First-principles data

Ba3CuNb2O9 (barium copper niobate) in No. 12 by r²SCAN (remark: elastically unstable) => elastic constant (C11) 280 GPa, elastic constant (C12) 88.0 GPa, elastic constant (C13) 88.0 GPa, elastic constant (C22) 236 GPa, elastic constant (C23) 77.1 GPa, elastic constant (C33) 272 GPa
CaC (calcium monocarbide) in No. 12 by r2SCAN+rVV10 => elastic constant (C11) 61.9 GPa, elastic constant (C12) 15.5 GPa, elastic constant (C13) 20.3 GPa, elastic constant (C22) 78.4 GPa, elastic constant (C23) 9.0 GPa, elastic constant (C33) 57.9 GPa
PtNi2Sc5 in No. 140 by r²SCAN => elastic constant (C11) 130 GPa, elastic constant (C12) 92.8 GPa, elastic constant (C13) 74.1 GPa, elastic constant (C33) 111 GPa, elastic constant (C44) 8.6 GPa, elastic constant (C66) 13.0 GPa
MoSnMgO6 in No. 102 by r²SCAN => elastic constant (C11) 228 GPa, elastic constant (C12) 154 GPa, elastic constant (C13) 108 GPa, elastic constant (C33) 371 GPa, elastic constant (C44) 77.5 GPa, elastic constant (C66) 178 GPa
AuPt2Mg3Y3 in No. 189 by r²SCAN => elastic constant (C11) 111 GPa, elastic constant (C12) 70.2 GPa, elastic constant (C13) 77.7 GPa, elastic constant (C33) 105 GPa, elastic constant (C44) 31.9 GPa
Ca2MgCu3Sn4 in P-4m2 by r²SCAN => elastic constant (C11) 84.9 GPa, elastic constant (C12) 43.7 GPa, elastic constant (C13) 55.7 GPa, elastic constant (C33) 97.7 GPa, elastic constant (C44) 29.3 GPa, elastic constant (C66) 34.8 GPa
La2YSbO7 in Imma by r²SCAN => elastic constant (C44) 99.8 GPa, elastic constant (C55) 77.1 GPa, elastic constant (C66) 77.8 GPa
SnAu in No. 62 by r²SCAN => elastic constant (C11) 121 GPa, elastic constant (C12) 78.0 GPa, elastic constant (C13) 67.1 GPa, elastic constant (C22) 79.1 GPa, elastic constant (C23) 57.7 GPa, elastic constant (C33) 149 GPa
Nb6ErCsBr18 in No. 163 by r2SCAN+rVV10 => elastic constant (C11) 48.2 GPa, elastic constant (C12) 13.9 GPa, elastic constant (C13) 12.1 GPa, elastic constant (C33) 60.2 GPa, elastic constant (C44) 15.3 GPa, elastic constant (C15) -3.2 GPa
Pd2LaGeSi in No. 107 by r²SCAN => elastic constant (C11) 190 GPa, elastic constant (C12) 68.1 GPa, elastic constant (C13) 97.0 GPa, elastic constant (C33) 181 GPa, elastic constant (C44) 61.5 GPa, elastic constant (C66) 39.7 GPa
Al2Ru3Cr in No. 65 by r²SCAN => elastic constant (C44) 138 GPa, elastic constant (C55) 139 GPa, elastic constant (C66) 112 GPa
NaPTeO5 in No. 2 by r²SCAN => elastic constant (C45) 3.9 GPa, elastic constant (C46) 7.8 GPa, elastic constant (C56) -2.1 GPa